Calculated properties

We ran r2SCAN+rVV10 on monoclinic K(NH₃)₂S [C2/c] and found that its mean Bader basin volume (K) is 21.6 Å³, its mean Bader basin volume (N) is 18.5 Å³, its mean Bader basin volume (H) is 3.9 Å³ and its mean Bader basin volume (S) is 30.8 Å³.
We ran r2SCAN+rVV10 on orthorhombic Ba₂AlSbTe₅ [Cmc2₁] and found that its mean Bader basin volume (Ba) is 28.5 Å³, its mean Bader basin volume (Al) is 9.1 Å³, its mean Bader basin volume (Sb) is 25.4 Å³ and its mean Bader basin volume (Te) is 45.5 Å³.
When orthorhombic Pd₆Pt₅Cu [Cmmm] is calculated with r2SCAN, the mean Bader basin volume (Pd) is 14.1 Å³, the mean Bader basin volume (Pt) is 16.4 Å³ and the mean Bader basin volume (Cu) is 10.7 Å³.
When CsCl2 [I4/mmm] is calculated with r2SCAN+rVV10, the mean Bader basin volume (Cs) is 38.1 Å³ and the mean Bader basin volume (Cl) is 32.9 Å³.
We ran r2SCAN on hexagonal Gd₅Pt₃ [P6₃/mcm] and found that its mean Bader basin volume (Gd) is 20.2 Å³ and its mean Bader basin volume (Pt) is 32.6 Å³.
We ran r2SCAN on Ca2RhGe2 [P4/mbm] and found that its mean Bader basin volume (Ca) is 13.7 Å³, its mean Bader basin volume (Rh) is 26.6 Å³ and its mean Bader basin volume (Ge) is 24.4 Å³.
When orthorhombic CaPdPb [Pnma] is calculated with r2SCAN, the mean Bader basin volume (Ca) is 14.6 Å³, the mean Bader basin volume (Pd) is 27.0 Å³ and the mean Bader basin volume (Pb) is 29.7 Å³.
When orthorhombic Ba₂PdSi [Amm2] is calculated with r2SCAN, the mean Bader basin volume (Ba) is 31.4 Å³, the mean Bader basin volume (Pd) is 32.7 Å³ and the mean Bader basin volume (Si) is 32.0 Å³.
We ran r2SCAN on orthorhombic CuCrTaS₄ [Imma] and found that its mean Bader basin volume (Cu) is 13.4 Å³, its mean Bader basin volume (Cr) is 9.8 Å³, its mean Bader basin volume (Ta) is 12.4 Å³ and its mean Bader basin volume (S) is 22.1 Å³.
We ran r2SCAN on cubic CaLaPd₄ [F4̄3m] and found that its mean Bader basin volume (Ca) is 13.4 Å³, its mean Bader basin volume (La) is 21.5 Å³ and its mean Bader basin volume (Pd) is 20.4 Å³.
When triclinic C₁₀H₁₀N₄O₂ [P1̄] is calculated with r2SCAN+rVV10, the mean Bader basin volume (C) is 9.2 Å³, the mean Bader basin volume (H) is 4.9 Å³, the mean Bader basin volume (O) is 17.7 Å³ and the mean Bader basin volume (N) is 15.3 Å³.
When trigonal Ce₂AmBi₃ [P3̄m1] is calculated with r2SCAN+rVV10, the mean Bader basin volume (Ce) is 24.1 Å³, the mean Bader basin volume (Am) is 24.9 Å³ and the mean Bader basin volume (Bi) is 44.8 Å³.
When tetragonal Sr₂CaPd₃As₄ [P4̄m2] is calculated with r2SCAN, the mean Bader basin volume (Sr) is 19.2 Å³, the mean Bader basin volume (Ca) is 13.4 Å³, the mean Bader basin volume (Pd) is 22.1 Å³ and the mean Bader basin volume (As) is 25.1 Å³.
When tetragonal Ta₂Ir₂Au [P4/mbm] is calculated with r2SCAN, the mean Bader basin volume (Ta) is 12.7 Å³, the mean Bader basin volume (Ir) is 19.3 Å³ and the mean Bader basin volume (Au) is 20.4 Å³.
We ran r2SCAN+rVV10 on monoclinic Cs₃Bi₂P₃S₁₂ [P2₁/c] and found that its mean Bader basin volume (Cs) is 37.8 Å³, its mean Bader basin volume (Bi) is 21.9 Å³, its mean Bader basin volume (P) is 10.0 Å³ and its mean Bader basin volume (S) is 31.3 Å³.
When Zr3Sn2S8 [C2/m] is calculated with r2SCAN+rVV10, the mean Bader basin volume (Zr) is 12.5 Å³, the mean Bader basin volume (Sn) is 23.4 Å³ and the mean Bader basin volume (S) is 29.1 Å³.
We ran r2SCAN on Sc2HfNbO [P4/mmm] and found that its mean Bader basin volume (Sc) is 11.9 Å³, its mean Bader basin volume (Hf) is 19.9 Å³, its mean Bader basin volume (Nb) is 31.7 Å³ and its mean Bader basin volume (O) is 10.9 Å³.
When cubic Ti₂VAl [Fm3̄m] is calculated with r2SCAN, the mean Bader basin volume (Ti) is 12.9 Å³, the mean Bader basin volume (V) is 17.6 Å³ and the mean Bader basin volume (Al) is 20.6 Å³.
We ran r2SCAN+U on monoclinic Sr₂CrSnO₆ [C2/m] and found that its mean Bader basin volume (Sr) is 15.5 Å³, its mean Bader basin volume (Cr) is 6.7 Å³, its mean Bader basin volume (Sn) is 9.3 Å³ and its mean Bader basin volume (O) is 12.6 Å³.
When rhombohedral Th₂Ni₇ [R3̄m] is calculated with r2SCAN, the mean Bader basin volume (Th) is 20.2 Å³ and the mean Bader basin volume (Ni) is 12.8 Å³.
We ran r2SCAN on trigonal TiCrAlC [P3̄m1] and found that its mean Bader basin volume (Ti) is 9.8 Å³, its mean Bader basin volume (Cr) is 11.7 Å³, its mean Bader basin volume (Al) is 17.5 Å³ and its mean Bader basin volume (C) is 11.1 Å³.
We ran r2SCAN+rVV10 on NaAs4O6Br [Pnma] and found that its mean Bader basin volume (Na) is 8.6 Å³, its mean Bader basin volume (As) is 16.5 Å³, its mean Bader basin volume (O) is 14.6 Å³ and its mean Bader basin volume (Br) is 33.5 Å³.
When orthorhombic Ca₃In₂Ga₃ [Cmcm] is calculated with r2SCAN, the mean Bader basin volume (Ca) is 15.6 Å³, the mean Bader basin volume (In) is 30.4 Å³ and the mean Bader basin volume (Ga) is 29.7 Å³.
We ran r2SCAN on Li2AgAl [F-43m] and found that its mean Bader basin volume (Li) is 3.6 Å³, its mean Bader basin volume (Ag) is 33.8 Å³ and its mean Bader basin volume (Al) is 20.7 Å³.
When Au2PdAl [Cmcm] is calculated with r2SCAN, the mean Bader basin volume (Au) is 20.8 Å³, the mean Bader basin volume (Pd) is 17.5 Å³ and the mean Bader basin volume (Al) is 5.8 Å³.
When rhombohedral NaAgPb₂Br₆ [R3] is calculated with r2SCAN+rVV10, the mean Bader basin volume (Na) is 9.4 Å³, the mean Bader basin volume (Ag) is 20.4 Å³, the mean Bader basin volume (Pb) is 25.9 Å³ and the mean Bader basin volume (Br) is 38.7 Å³.
We ran r2SCAN on monoclinic Na₃BiO₄ [P2/c] and found that its mean Bader basin volume (Na) is 8.1 Å³, its mean Bader basin volume (Bi) is 13.2 Å³ and its mean Bader basin volume (O) is 16.5 Å³.
We ran r2SCAN on VAl13 [C2/m] and found that its mean Bader basin volume (V) is 14.2 Å³ and its mean Bader basin volume (Al) is 16.1 Å³.
We ran r2SCAN on Y7Ta3O18 [P-1] and found that its mean Bader basin volume (Y) is 12.3 Å³, its mean Bader basin volume (Ta) is 9.0 Å³ and its mean Bader basin volume (O) is 13.6 Å³.
When tetragonal V₅MoCr₄ [P4/mmm] is calculated with r2SCAN, the mean Bader basin volume (V) is 11.4 Å³, the mean Bader basin volume (Mo) is 17.5 Å³ and the mean Bader basin volume (Cr) is 14.1 Å³.
We ran r2SCAN on trigonal Y₆Al₃S₁₄ [P3] and found that its mean Bader basin volume (Y) is 14.5 Å³, its mean Bader basin volume (Al) is 4.8 Å³ and its mean Bader basin volume (S) is 27.6 Å³.
We ran r2SCAN on La4Ni2Hg3 [P2/m] and found that its mean Bader basin volume (La) is 23.7 Å³, its mean Bader basin volume (Ni) is 19.0 Å³ and its mean Bader basin volume (Hg) is 32.0 Å³.